{"formula": "Ag2O4Rb3", "sg": "Cmcm, #63", "xc": "r²SCAN", "electron occupation of the 4p subshell per rubidium atom": 5.9, "band center ε_4p − E_VBM of occupied Rb states [eV]": -10.94, "electron occupation of the 4d subshell per silver atom": 9.3, "band center ε_4d − E_VBM of occupied Ag states [eV]": -4.56, "electron occupation of the 2p subshell per oxygen atom": 5.1, "band center ε_2p − E_VBM of occupied O states [eV]": -2.57}
{"formula": "Ba4Sr5Ca4", "sg": "I4/m", "xc": "r²SCAN", "modulus of the calcium nuclear quadrupole coupling e²Qq/h [MHz]": 0.422, "maximum calcium nuclear quadrupole resonance (NQR) frequency [MHz]": 0.090}
{"formula": "Nb2Pd9Pt", "sg": "P4/mmm", "xc": "r²SCAN", "Nb 4d PDOS at E_F (states/eV/Nb atom)": 0.59, "Pd 4d PDOS at E_F (states/eV/Pd atom)": 0.16, "Pt 5d PDOS at E_F (states/eV/Pt atom)": 0.69}
{"formula": "C8H32N4O16P4", "sg": "P-1", "xc": "r2SCAN+SOC", "spin splitting of the valence band [meV]": 0.00, "spin-splitting parameter α of the valence band [eV Å]": 0.00, "spin splitting of the conduction band [meV]": 0.00, "linear spin-splitting coefficient of the conduction band [eV Å]": 0.00}